Simulation summary

Crystal  Space group  Case  Method  Result  expt.
HfWCN  P3m1  -  PBEsol  density 14.97 g/cc; mean NN distance 2.183 angstrom; unit-cell parameter a 2.994 angstrom; c-axis length 5.550 angstrom; mean distance d_avg of the 6 nearest atoms from the W site 2.163 angstrom  -
LaPdIn  P-62m  -  PBE  near-Fermi-level density of states (DOS, window half-width ≈ 0.2 eV) 0.779 states/eV per atom  -
rutile SnO2  P42/mnm  -  LDA (VWN)  theoretical energy band gap 1.09 eV  band gap = 3.6 eV (bulk)
InGaO3  Cm  +2% uniaxial strain along [010], other dimensions held  PBEsol  mean NN distance 1.963 angstrom; shortest center-to-vertex distance in the Ga coordination polyhedron 1.888 angstrom; d_max from Ga to its first coordination shell 2.112 angstrom  -
ZrTe2  P-3m1  +2.25% biaxial strain in the (0001) plane  optB88-vdW  cell volume per atom 32.7 Å3/atom  -
Re3Bi2S3  P-62m  -  r²SCAN  theoretical energy band gap 0.00 eV  -
niobium pentachloride (NbCl5)  I4/m  -  PBE+D3(BJ)  unit-cell parameter a 8.017 angstrom; c-axis length 4.960 angstrom; density 2.814 g/cc; mean NN distance 2.346 angstrom; closest interatomic contact involving niobium 2.319 angstrom  NbCl5 (C2/m): density = 2.75 g/cm³ (given as specific gravity)
Ru2Ni2SiGe3  Pm  -  PBEsol  density 8.700 g/cc; mean NN distance 2.370 angstrom; unit-cell parameter a 5.682 angstrom; b lattice parameter 3.095 angstrom; c-axis length 6.138 angstrom; β (conventional cell) 90.35 degrees  -
PbGe7  Pmm2  -  PBE  near-Fermi-level density of states (DOS, window half-width ≈ 0.2 eV) 0.065 states/eV per atom  -
ordered Sn0.5Ge0.25Si0.25  P21/m  -  PBEsol  E_form 0.07 eV/atom  -
GaAlNP  P3m1  -2% biaxial strain in the (10-10) plane  PET-OMAD-S (machine-learned potential)  cell volume per atom 15.1 Å3/atom  -
TiNiGe  Pnma  -1.2% biaxial strain in the (010) plane  BLYP  energy relative to the unstrained structure 3.253 meV per atom; mean biaxial stress (tension positive) -2.947 GPa  -